Simulation summary

When orthorhombic Ti₂VMoN₂ in Imm2 (-1% uniaxial strain parallel to [001]) is calculated with optPBE-vdW, the density of states N(E) averaged over approximately EF ± 0.2 eV is 0.774 states/eV per atom, the strain energy per atom is 0.675 meV per atom and the uniaxial stress σ (positive in tension) is -1.813 GPa.

When Sc4IrPd3 in P4/mmm is calculated with HSE06 hybrid DFT (remark: doubtful: it includes the strain energy of another functional's geometry), the ΔHf is -1.09 eV per atom.